With r2SCAN, we obtain for Co3Ni3Cd2N2 (space group Pmmm) a calculated band gap of 0.00 eV.
With HSE06@PBE, we obtain for NaLiClI (space group R3m) (external pressure of 1 GPa) a calculated band gap of 4.21 eV.
With PBEsol, we obtain for K3P (space group P63/mmc) a calculated band gap of 0.19 eV.
In the lab, SnO (P4/nmm) shows a band gap of 0.7 eV (indirect, approximate). With rev-vdW-DF2, we obtain for SnO (space group P63mc) a calculated band gap of 1.19 eV.